When Sr3Sb2O8 in R-3m is calculated with r²SCAN, the unit-cell parameter a is 5.934 Å, the lattice constant c is 20.27 Å, the density is 5.114 g/cm³, the average nearest-neighbour interatomic distance is 2.009 Å, the shortest Sb–X distance (X in the first shell) is 1.867 Å and the longest center-to-vertex distance in the Sb coordination polyhedron is 1.882 Å.

When TaS2 in R-3m is calculated with r²SCAN+D3(BJ), the unit-cell parameter a is 3.363 Å, the lattice constant c is 35.88 Å, the density is 6.947 g/cm³, the average nearest-neighbour interatomic distance is 2.465 Å, the shortest Ta–X distance (X in the first shell) is 2.465 Å and the longest center-to-vertex distance in the Ta coordination polyhedron is 2.465 Å. In the lab, it shows a = 3.32 Å (γ, C19 type, X-ray diffraction). In the lab, TaS2 (hexagonal) shows a density of 6.86 g/cm³ (298 K).

We ran PBEsol on Sr2Mn4Si3Ge in Amm2 (at a pressure of 6 GPa) and found that its unit-cell parameter a is 5.549 Å, its unit-cell edge length b is 5.547 Å, its lattice constant c is 10.51 Å, its density is 5.663 g/cm³, its average nearest-neighbour interatomic distance is 2.477 Å and its shortest Si–X distance (X in the first shell) is 2.317 Å.

When BaMg2Au3 in P4/mmm is calculated with r²SCAN, the unit-cell parameter a is 3.471 Å, the lattice constant c is 10.76 Å, the density is 9.954 g/cm³ and the average nearest-neighbour interatomic distance is 2.943 Å.